compound  symmetry  system  method  remark  result  expt.
Mg3CdZn2O6  P3m1, no. 156  -  MACE-MPA-0 (machine-learned potential)  without LO-TO splitting  maximum zone-center phonon frequency (no LO-TO splitting) 561 cm-1  -
LuInO3  R-3c, no. 167  -  SCAN  -  directional harmonic mean hole mass ⟨1/m_h*⟩⁻¹ 0.798 mₑ  -
AgInTe2 (silver indium telluride)  I-42d, no. 122  -  DFT (PBE)  doubtful: the gap is so narrow that the bands may be crossed or inverted  calculated E_g (direct) 0.054 eV  smallest direct gap = 1.12 eV (300 K, absorption)
Pt2GeSi  Pmma, no. 51  (001) plane strained biaxially by +2%  DFT (r2SCAN)  -  V/N 15.7 Å³/atom  -
Zn3S2Se  Imm2, no. 44  under biaxial strain of -3% in the (010) plane, other dimensions fixed  PBE0@PBE  -  calculated E_g (direct) 3.849 eV  -
Sc3InAlN5  I4mm, no. 107  -  DFT (LDA)  -  calculated electronic band gap 0.26 eV  -
Si3C2Ge  I-4m2, no. 119  (001) plane strained biaxially by -3%  DFT (LDA)  -  V/N 12.5 Å³/atom  -
Cd2YCP  P4mm, no. 99  -  DFT (r2SCAN)  -  formation enthalpy -0.11 eV per atom  -